DFT results

Within TASK, oxygen vacancy with 2 incorporated fluorine atoms near the interface of amorphous La2O3 on amorphous SiO2 (distance from interface 1 into the amorphous La2O3: 1.8 Å) (remark: one site in one model; a metastable level in HSE06; includes a wider rearrangement of the stack; the same calculation in HSE06 missed its lab check) is found to have a transition level above valence band of amorphous La2O3 (+1/0) of 0.36 eV.
oxygen vacancy (V_O) close to the interface between amorphous La2O3 and amorphous HfO2 (a-La2O3 side, 4.9 Å from interface 1, site with 4 La nearest neighbors) was studied in TASK (remark: one site in one model; not converged with the cell's size; the same calculation in HSE06 missed its lab check), where its transition level above valence band of amorphous La2O3 (+1/0) equals 3.68 eV.